First-principles data

* B₂SO₆ in C2: r2SCAN+rVV10 calculated Eg 7.13 eV
* TlNbO₄ (thallium niobium oxide) in P2/c: HSE06 hybrid DFT calculated Eg 3.56 eV
* Ba3Nd2Y2O9 in R32: HSE06 hybrid DFT (remark: 4f levels left out) calculated Eg 4.63 eV
* Rb₆O₂Te in P-31m: HSE06 hybrid DFT calculated Eg 1.93 eV